Computed values

Nb₄GaGe(101) surface in No. 124, film thickness 10.0 Å | optB88-vdW (remark: doubtful: it includes the strain energy of another functional's geometry) | surface energy per unit area: 2.12 J m⁻²
Ca₇Pd₂Au₂(010) surface in No. 44, film thickness 22.9 Å | HSE06 (remark: doubtful: it includes the strain energy of another functional's geometry) | surface energy per unit area: 0.70 J m⁻²
Mg₃Y₃PtPd₂(101̄0) surface in No. 189, film thickness 6.3 Å | PBEsol | surface energy per unit area: 1.25 J m⁻²
AuCu₂(001) surface in No. 141, film thickness 5.7 Å | PBEsol | surface energy per unit area: 1.34 J m⁻²
CaYRh₄Sn₂(112̄0) surface in No. 187, film thickness 4.4 Å | HSE06 (remark: doubtful: it includes the strain energy of another functional's geometry) | surface energy per unit area: 1.32 J m⁻²
ZrNbO4 in I41md, (110) surface, 9.6 Å film | r2SCAN | surface energy per unit area: 1.08 J m⁻²
VMoRu(101) surface in No. 129, film thickness 11.5 Å | r2SCAN+SOC (remark: doubtful: it includes the strain energy of another functional's geometry) | surface energy per unit area: 3.16 J m⁻²
MgCdZn₂Te₄(112̄0) surface in No. 160, film thickness 8.8 Å | LDA (remark: doubtful: it includes the strain energy of another functional's geometry) | surface energy per unit area: 0.42 J m⁻²